Calculations on one triplet O2 molecule in La₂Si₂O₇ glass (min.-energy site, 1 cell, d(center–nearest atom) = 2.81 Å in pristine glass, min. contact d(O···O) = 2.65 Å) with r2SCAN on r2SCAN+rVV10 geometries (remark: not checked against measurements; a learned potential made the glass; the search can miss sites where the gas takes an electron or reacts) yield a dissolution energy (referenced to the free gas, negative if favorable) of 0.03 eV.

With r2SCAN meta-GGA, we obtain for a vanadium-for-Zr substitution in ZrN (zirconium nitride) (Fm3̄m) (remark: not checked against measurements) a heat of solution of vanadium (references: bulk V and bulk Zr) of 1.55 eV.